First-principles data

With r²SCAN, we obtain for NaSrAgC4 [Cmcm] an energy of formation of 0.18 eV per atom.
Calculations on manganese(I) fluoride [R-3m, rhombohedral] with HSE06 yield a volume of 15.3 Å³ per atom.
With r²SCAN, we obtain for diiron triselenide [C2/m, monoclinic] a volume of 25.6 Å³ per atom.
Calculations on YCoSi [Pnma, orthorhombic] with r²SCAN yield a bulk modulus of 98 GPa.